Formula; Symmetry; Case; Theory; Remark; Result
Nb6C5N; P-31m; (10-10) surface, 13.8 Å film; PBEsol; -; DOS near E_F (about ±0.2 eV) 0.545 states/eV per atom
Ca₂BiSb; R3m; -; PET-OMat-S (machine-learned potential); -; atomic volume 34.6 Å3/atom
ScHfRuNi; F4̄3m; -; r2SCAN; -; DOS near E_F (about ±0.4 eV) 0.619 states/eV per atom
CoPdNi2; P4/mmm; (110) surface, 9.1 Å film; rVV10; -; magnetic moment per atom 0.87 μ_B/atom
In2Al3Sb5; I-4m2; (100) surface, 6.7 Å film; HSE06; -; surface energy γ 0.57 J m-2
Pd₄CuGaAs; P4/mmm; neutral V_{Ga} defect, 28-atom cell; r2SCAN+D3(BJ)-ATM; -; DOS near E_F (about ±0.4 eV) 0.267 states/eV per atom
Al7P4As3; C2; Se substituting for P (site 2 of 2), 1 in 8; PBEsol; doubtful: it relaxed to a cell whose proportions differ from the given one's by over 8%; substitution energy E_sub 0.52 eV
Mg₄AlSn; P4/mmm; neutral V_{Al} defect, 24-atom cell, from the pure elements; MACE-MPA-0 (machine-learned potential); -; formation enthalpy 0.84 eV
MgCd₂STe₂; P3m1; Hg_{Cd} defect (next to 3 S and 1 Te), 1 in 8; PBEsol; -; substitution energy E_sub 0.77 eV
TiRhCu₄; F4̄3m; Sc_{Ti} defect, 1 in 4; N12; -; substitution energy E_sub -0.54 eV
CuZn₂Al; -; slab cut parallel to the (100) plane, about 9 Å thick (on the ordered crystal's own axes), with Au for the outermost Al; PBEsol; -; work function 4.81 eV
MgCdSSe(010) surface; Pm; 14.6 Å film; PBEsol; -; surface energy γ 0.46 J m-2
Ir₄Rh₅(100) surface; I4/mmm; 8.1 Å film; HSE06; -; calculated band-gap energy 0.00 eV
Zn₂TiO₄; P4₃22; vanadium dopant on a titanium site, 1 in 4; r2SCAN+D3(BJ); -; substitution energy E_sub 2.26 eV
La3Ag4Sn2Ge2; C2/m; -; r2SCAN+SOC; doubtful: it includes the strain energy of another functional's geometry; E_form -0.66 eV per atom
LaLu₂AlO₆(110) surface; Pmn2₁; 9.3 Å film; mBEEF; -; electron affinity (EA) 1.84 eV